Calculated properties

## CoCl2(10-14), ligand transfer Cl* + CF3COOH → CF3COO* + HCl, which hands CF3COO to a top Co atom (originally bonded to 5 Cl), 1.49 nm² cell
r²SCAN+rVV10 results
length of the new O-Co bond in the product: 1.93 Å